Simulation summary

[r²SCAN+rVV10] short-circuited Pt(111)/wurtzite AlN(0001)/Pt(111) capacitor, 8 cation planes thick, fcc Pt strained to fit the film, abrupt single-domain model, with 1/3 N added for each outermost cation at its top interface, polarized toward the top interface (remark: not checked against measurements; an electrode reconstructed): Pz(mid-film structure) − Pz(layered hexagonal) at zero field = 133.8 μC cm⁻², electric displacement field at the center of the film = 132.7 μC cm⁻², out-of-plane strain εzz in the middle of the film (vs. bulk at the same in-plane lattice constants) = -0.1 %
[r²SCAN+rVV10] wurtzite-phase Zn0.67Mg0.33O (0001) layer between two grounded Re (0001) contacts, t = 8 cation layers, cation-ordered alloy (minority species in zigzag chains), Re (hcp) strained to lattice-match the film, monodomain state (remark: not checked against measurements; an interface reacted; a band edge is near the Fermi level in r2SCAN+rVV10, so carriers may spill into the film): Pz(mid-film structure) − Pz(layered hexagonal) at zero field = 84.7 μC cm⁻², electric displacement field at the center of the film = 86.5 μC cm⁻²
[r²SCAN+rVV10] short-circuited W(110)/Hf0.5Zr0.5O2(001)/W(110) capacitor with a polar Pca2_1 film, 8 cation planes thick, ordered alloy, bcc W strained to fit the film, abrupt single-domain model, polarization relative to cubic fluorite, Ti replacing the metal in the top electrode's first plane, P pointing away from the top interface (remark: not checked against measurements): zero-field Pz of the mid-film structure (cubic fluorite reference) = 62.3 μC cm⁻², electric displacement field at the center of the film = 64.7 μC cm⁻², out-of-plane strain εzz in the middle of the film (vs. bulk at the same in-plane lattice constants) = -0.4 %, mean bulk cation–anion polar displacement along the out-of-plane direction = 0.29 angstrom
[r²SCAN+rVV10] short-circuited TiN(111)/Pca2_1-Hf0.5Zr0.5O2(001)/TiN(111) heterostructure with each electrode terminated by its Ti plane, 8 cation planes thick, ordered alloy, rock-salt TiN strained to fit the film, abrupt single-domain model, polarization counted from cubic fluorite, with V in place of all the outermost cations and 1/2 O added for each outermost cation at its top interface, polarized away from the top interface (remark: not checked against measurements; some inner layers became distorted): zero-field Pz of the mid-film structure (cubic fluorite reference) = 33.4 μC cm⁻², out-of-plane strain εzz in the middle of the film (vs. bulk at the same in-plane lattice constants) = 0.5 %
[r²SCAN+rVV10] a shorted capacitor of wurtzite Al0.67Sc0.33N (0001) between Ti-ended TiN(111) electrodes, 8 cation planes thick, ordered alloy with zigzag chains of the rarer cation, rock-salt TiN strained to fit the film, single domain, with Al in place of the metal of the electrode's first plane at its top interface, polarized toward the top interface (remark: not checked against measurements; the electrode is strained by up to 5.6%): Pz(mid-film structure) − Pz(layered hexagonal) at zero field = 111.5 μC cm⁻², electric displacement field at the center of the film = 114.3 μC cm⁻², out-of-plane strain εzz in the middle of the film (vs. bulk at the same in-plane lattice constants) = 0.8 %
[r²SCAN+rVV10] a shorted capacitor of polar (Pca21) ZrO2 (001) between W(110) electrodes, 8 cation planes thick, bcc W strained to fit the film, abrupt single-domain model, polarization counted from cubic fluorite, with 1 O added for each outermost cation at its top interface, polarized away from the top interface (remark: not checked against measurements): zero-field Pz of the mid-film structure (cubic fluorite reference) = 53.7 μC cm⁻², electric displacement field at the center of the film = 53.8 μC cm⁻², out-of-plane strain εzz in the middle of the film (vs. bulk at the same in-plane lattice constants) = -0.1 %, mean bulk cation–anion polar displacement along the out-of-plane direction = 0.29 angstrom
[r²SCAN+rVV10] short-circuited Mo(110)/ZrO2(001)/Mo(110) capacitor with a polar Pca2_1 film, 8 cation planes thick, bcc Mo strained to fit the film, abrupt single-domain model, polarization counted from cubic fluorite, with 1/2 O removed for each outermost cation at its top interface, polarized toward the top interface (remark: not checked against measurements): zero-field Pz of the mid-film structure (cubic fluorite reference) = 50.1 μC cm⁻², electric displacement field at the center of the film = 49.2 μC cm⁻², out-of-plane strain εzz in the middle of the film (vs. bulk at the same in-plane lattice constants) = 0.0 %, mean bulk cation–anion polar displacement along the out-of-plane direction = 0.29 angstrom
[r²SCAN+rVV10] short-circuited IrO2(100)/Pca2_1-Hf0.5Zr0.5O2(001)/IrO2(100) heterostructure with each electrode terminated by its O plane, 8 cation planes thick, ordered alloy, rutile IrO2 strained to fit the film, abrupt single-domain model, polarization counted from cubic fluorite, with 1/2 O removed for each outermost cation at its top interface, polarized away from the top interface (remark: not checked against measurements): zero-field Pz of the mid-film structure (cubic fluorite reference) = 45.6 μC cm⁻², electric displacement field at the center of the film = 43.1 μC cm⁻², out-of-plane strain εzz in the middle of the film (vs. bulk at the same in-plane lattice constants) = 0.2 %, mean bulk cation–anion polar displacement along the out-of-plane direction = 0.29 angstrom
[r²SCAN+rVV10] short-circuited ZrB2(0001)/Pca2_1-HfO2(001)/ZrB2(0001) heterostructure with each electrode terminated by its Zr plane, monodomain ferroelectric 8 cation layers thick, AlB2-phase ZrB2 strained to be commensurate with it, sharp interfaces, zero of polarization at cubic fluorite (remark: not checked against measurements): zero-field Pz of the mid-film structure (cubic fluorite reference) = 50.1 μC cm⁻², electric displacement field at the center of the film = 48.5 μC cm⁻², out-of-plane strain εzz in the middle of the film (vs. bulk at the same in-plane lattice constants) = 0.1 %, mean bulk cation–anion polar displacement along the out-of-plane direction = 0.29 angstrom
[r²SCAN+rVV10] short-circuited Ni(001)/wurtzite AlN(0001)/Ni(001) capacitor, 8-cation-layer film, fcc Ni electrodes strained to the film's lattice, monodomain, sharp interfaces (remark: not checked against measurements; the electrode is strained by up to 5.8%): Pz(mid-film structure) − Pz(layered hexagonal) at zero field = 135.5 μC cm⁻², electric displacement field at the center of the film = 135.8 μC cm⁻², out-of-plane strain εzz in the middle of the film (vs. bulk at the same in-plane lattice constants) = 0.1 %